Simulation summary

| formula | space group | system | functional | remark | result |
|---|---|---|---|---|---|
| L12 TaRh3 | - | 600 K | r2SCAN meta-GGA | - | phonon frequency below which 50% of the heat is carried 117 cm^-1; phonon frequency below which 90% of the heat is carried 183 cm^-1 |
| Na3VO3S | #161 | mobile electrons | r2SCAN + spin-orbit coupling | The electrons are so heavy that they may hop rather than move in bands, which the calculation assumes | peak relaxation-time-normalized power factor at 300 K 12 ×10¹⁰ W/(m K² s); peak relaxation-time-normalized power factor at 600 K 12 ×10¹⁰ W/(m K² s); peak relaxation-time-normalized power factor at 900 K 10 ×10¹⁰ W/(m K² s) |
| monoclinic silver antimony sulfide | #15 | mobile electrons | HSE06 + spin-orbit coupling | - | Seebeck coefficient (1e+18 cm⁻³ doping, 900 K) -649 uV/K; Seebeck coefficient (1e+19 cm⁻³ doping, 900 K) -451 uV/K; Seebeck coefficient (1e+20 cm⁻³ doping, 900 K) -255 uV/K; Seebeck coefficient (1e+21 cm⁻³ doping, 900 K) -82 uV/K |
| dipotassium cyanurate | #63 | - | r2SCAN meta-GGA | - | frequency of the highest phonon mode 3387 cm^-1; frequency of the uppermost LO branch as q → 0 3387 cm^-1; mean phonon frequency 712 cm^-1; Debye temperature θ_D from the average phonon frequency 1366 K; widest phononic band gap 1672 cm^-1; vibrational energy at 0 K 132.4 meV per atom |
| BiSeBr | Pnma | at 300 K | r2SCAN+rVV10 | - | phonon thermal conductivity in the a direction inside one 100 nm grain 0.37 W/mK; intragrain lattice thermal conductivity along b for a grain size of 100 nm 1.7 W/mK; κ_L along c in a single 100 nm grain 0.48 W/mK |
| CaP2N4 | #9 | - | r2SCAN meta-GGA | - | second-order elastic constant C46 -8.4 GPa |
| zinc nickel fluoride (ZnNiF6) | #148 | - | r2SCAN+U | without LO-TO splitting | highest optical phonon frequency at Γ 627 cm^-1 |
| mercury aluminum sulfide (HgAl2S4) | #82 | p-type conduction | r2SCAN + spin-orbit coupling | - | peak relaxation-time-normalized power factor at 300 K 32 ×10¹⁰ W/(m K² s); peak relaxation-time-normalized power factor at 600 K 39 ×10¹⁰ W/(m K² s); peak relaxation-time-normalized power factor at 900 K 40 ×10¹⁰ W/(m K² s) |